non-crystalline SiCN hydrogenated to 39 at.% H (cell formula Si36N22C28H54), reaction Si-CH3 + HCl → Si-Cl + CH4 of one molecule with one Si-CH3 bond, at one 1.87 Å bond picked as typical, with the attacked Si bonded to 1 H and 3 C, and the leaving C to 3 H and 1 Si at angles of 105°, 113° and 114° to the bond, before the molecule comes
functional: r2SCAN+rVV10
remark: the glass is a bond-switching model
net Bader charge of the silicon atom under attack: 2.74 e
Bader charge on the leaving C atom: -0.72 e

Si27C18O45H54 supercell representing low-k OSG (SiCOH) with 2 terminal methyls per 3 Si, reaction Si-CH3 + H2O → Si-OH + CH4 of one molecule with one Si-CH3 bond, TS structure, single representative site, starting from Si-C length 1.83 Å, attacked Si coordination 3 O + 1 C, leaving C coordination 3 H + 1 Si, angles at C of 108, 111 and 113 deg to the bond
functional: r2SCAN+rVV10
remark: the glass is a bond-switching model
net Bader charge of the silicon atom under attack: 3.20 e
Bader charge on the leaving C atom: -0.67 e
Bader charge on the O atom of the molecule: -1.39 e
Bader charge on the transferred H atom: 0.44 e

amorphous SiC:H with a hydrogen content of 42 at.% (simulation cell Si40C44H60), reaction Si-H + HF → Si-F + H2 of one molecule with one Si-H bond, at one 1.49 Å bond picked as typical, with the attacked Si bonded to 2 H and 2 C, and the leaving H to 1 Si, in the product
functional: r2SCAN+rVV10
remark: the glass is a bond-switching model
net Bader charge of the silicon atom under attack: 2.87 e
Bader charge on the F atom of the molecule: -0.89 e